SrYAuSe3 (P21/m) was studied in GAM, where its conduction-band effective mass equals 0.27 m_0.

Within DFT (r2SCAN), a neutral Au-on-Zn antisite defect (Au_{Zn}) in Zr2AuZn (P4/mmm) (supercell size: 32 atoms, reference: pure elements) is found to have a formation energy of -0.33 eV.

Within HISS+SOC, AuIn (P6_3/mmc) is found to have a DOS within ~0.2 eV of EF of 0.362 states/eV per atom and an average band velocity magnitude at EF of 11.91 10⁵ m/s.

Within DFT-LDA, an In-for-Si substitution (In_{Si}) in YAu2Si2 (I4/mmm) (substituted fraction x = 1/10) is found to have a DOS within ~0.4 eV of EF of 0.266 states/eV per atom.